CsCl-type ruthenium monosilicide [Pm-3m], uniaxially strained by -3.6% along [111] / vdW-DF-cx / electronic density of states near the Fermi level (within about 0.2 eV): 0.098 states/eV per atom / energy relative to the unstrained structure: 13.00 meV atom⁻¹ / applied uniaxial stress (σ > 0 for tension): -10.18 GPa